Simulation summary

amorphous indium-zinc oxide (1:3 In:Zn), In atom (neighbours O at 2.11, 2.18, 2.19 and 2.27 Å; nearest metal Zn at 3.01 Å; 2.17 Å from the defect) with the most spin in its sphere at an O vacancy (charge +1; the missing O was bonded to 2 In and 1 Zn; nearest metals Zn at 1.8 Å, In at 2.2 Å, In at 2.3 Å, Zn at 3.2 Å and Zn at 3.3 Å) / HSE06 on r²SCAN geometries (remark: not checked against measurements; a learned potential made the glass; it may ionize in a larger cell; this method's Ga and In couplings were 30 to 70% too small in two measured radicals; the isotropic part lacks core polarization; this form is never the stable one in HSE06) / isotropic hyperfine constant A_iso of ¹¹⁵In 3872 MHz / smallest-magnitude eigenvalue of the In-115 hyperfine matrix 3793 MHz / A_mid(¹¹⁵In) (hyperfine principal value of intermediate magnitude) 3802 MHz / principal hyperfine parameter Aii of ¹¹⁵In (largest in magnitude) 4021 MHz
a-SiO2 (4.1 OH/nm²), (ethylcyclopentadienyl)(pyrrolyl)ruthenium adsorbed on a full inhibitor layer of bis(dimethylamino)dimethylsilane (bound by SiMe2(NMe2)2 + H* → SiC4H12N* + C2H7N; 2.1 per nm²), slab cell with a surface area of 1.45 nm² / r²SCAN+rVV10 (remark: one patch of a glass that a learned potential made; the slab has a lower form) / shortest N–H distance between the molecule and an inhibitor (N in the molecule, H in the inhibitor) 2.59 Å / vertical position of the precursor's Ru atom relative to the topmost non-hydrogen atom of the unperturbed layer, positive above 1.2 Å / total Bader charge of the adsorbed molecule 0.01 e
low-density amorphous InGaZnO4 (5.53 g/cm³), O atom (bonded to 1 Ga and 2 Zn; 3.77 Å from the defect) at an O vacancy holding one H (charge +1; as H on metal; the missing O was bonded to 2 In and 1 Zn; nearest metals In at 2.1 Å, In at 2.1 Å, Zn at 2.7 Å, Zn at 3.6 Å and Zn at 3.6 Å) / r2SCAN meta-GGA (remark: such values missed their lab check; a learned potential made the glass) / C_Q(¹⁷O) 5.17 MHz / asymmetry ηQ of the quadrupole coupling tensor 0.42
gas-phase dissociative electron attachment e⁻ + RuEt(CO) → Ru(CO)⁻ + C2H5 / r²SCAN-D4//ωB97X-D3(BJ) (remark: not checked against measurements) / minimum energy thermochemically required for the reaction at 0 K 1.17 eV
amorphous Al2O3 with 7.2 OH per nm², carrying the product of MoCl5 → MoCl4* + Cl* (with one of the surface's O pulled off it and onto the Mo in the product's settled form, so that the unit has no bond to the surface), H2 adsorbed, 1.11 nm² cell / r²SCAN+rVV10 (remark: one patch of a glass that a learned potential made; the precursor's own reaction is doubtful; the slab has a lower form) / shortest H–Cl distance between the molecule and the surface (H in the molecule, Cl in the surface) 3.18 Å / total Bader charge of the adsorbed molecule 0.00 e
SiO2/Si(111) interface, Si dangling bond (backed by three Si, a centre of the Pb family) near the interface, Si side of interface 2, d = 0.8 Å / r2SCAN meta-GGA (remark: one site in one model; the same calculation in HSE06 failed its lab check) / thermodynamic transition level ε(0/-1) relative to the Si valence band maximum 0.70 eV
SiH2 adsorbed on bare W(110), coverage 0.88 per nm², intact / rev-vdW-DF2 (remark: at best metastable, as a reacted form is lower in r2SCAN+rVV10) / shortest Si-W bond length between adsorbate and surface 2.47 Å
bixbyite In2O3, Fe substitutional on In, charge 0, spin 5/2, on the In site with 6 O at a mean 2.19 Å, about C2 symmetry, nucleus: In with 6 O at 2.12 to 2.24 Å, 3.35 Å from the atom with the most spin, mean of 2 alike / r²SCAN on HSE06 geometries (remark: the sign means little, as η is near 1) / NQCC of ¹¹⁵In -98.5 MHz
formerly bare c-TaN(100) after exchanging 7.8 N per nm² for F at 3 F per N, A = 0.77 nm² per surface cell / rev-vdW-DF2//r²SCAN+rVV10 (remark: a rebuilt layer, which a real surface needn't reach; r2SCAN+rVV10's magnetism here may be an artefact; the slab may be too thin; the starting surface has a lower form) / work function (WF) 5.57 eV / Φ(modified) − Φ(unmodified) 2.05 eV
the reaction SiBr2Cl* → SiBr2* + Cl* on Si-terminated hexagonal MoSi2(10-11) / optB88-vdW//rev-vdW-DF2 (remark: the same calculation in rev-vdW-DF2 missed its lab check; the surface itself rearranges) / Ea from the adsorbed reactant 0.33 eV
diamond cubic Si (Fd-3m), substitutional Te atom, defect charge +1, spin moment 1 μB, 1×10²⁰ defects per cm³, phonon-electron scattering not included / PBEsol (partly with r²SCAN force constants) + T-matrix and Boltzmann transport (remark: the same calculation in r2SCAN missed its lab check on dopants that give free carriers; leaves out scattering by the defect's spin or reorientation; from a small supercell, whose images affect the defect strongly; sensitive to a small gap between the defect's levels) / κ_lat at 300 K with the defects modeled as pure mass disorder 62.5 W/m·K / lattice thermal conductivity κL at 300 K including only the force-constant perturbation of the defect 81.6 W/m·K
BaZrO3 perovskite, (001) thin film, 0% in-plane biaxial strain, C2/m, pseudocubic setting with a ≤ b, single domain, clamped cell, 0 K / DFT-LDA (remark: not checked against measurements; its symmetry isn't settled) / minimum eigenvalue of the total (electronic + ionic) dielectric tensor 45.1 / second-largest eigenvalue of the total (electronic + ionic) dielectric tensor 52.5 / largest principal component of the total (electronic + ionic) static dielectric tensor 53.0
an extra Ir atom in amorphous Ti38B25N37, relaxed from the largest voids, mean over sites / r2SCAN meta-GGA (remark: this method missed its lab check; a learned potential made the glass; other atoms move most in some hops; the glass settled further at some sites; single hops understate the barrier to diffusion) / single-hop diffusion barrier, easiest hop 1.87 eV / solution energy at the easiest hop's saddle against bulk Ir 1.76 eV
3C-SiC (F-43m) with Te on 6.25% of the Si sites (3.0×10²¹ cm⁻³), periodic array of neutral dopants, at the undoped r2SCAN lattice, no spin-orbit coupling / LAK on r²SCAN geometries (remark: not checked against measurements) / number of delocalised electrons contributed per dopant 2
gaseous ZnMe(NEtMe), name: (ethylmethylamido)(methyl)zinc / ωB97M-V//ωB97X-D3(BJ) (remark: the ion is at best metastable) / proportion of Zn 4s character in the extra electron's orbital in the optimised anion structure 40 % / proportion of C 2p character in the extra electron's orbital in the optimised anion structure 9 % / proportion of C 2s character in the extra electron's orbital in the optimised anion structure 5 % / portion of the geometry-optimised anion's extra-electron orbital falling outside the shells occupied in the free atoms 38 % / excess-electron orbital RMS radius (optimised anion) 2.5 Å
hydroxylated MgO(111), with 13.1 bridging OH per nm², band of the O-H stretch of weakly hydrogen-bonded OH bonded to three Mg (3 modes per cell) at the reacting site after the step O-H* + HfCl4 → O-HfCl3* + HCl, A_cell = 0.9 nm² / DFT (PBEsol) (remark: the product may have lower forms) / average length of the stretching bonds 0.978 Å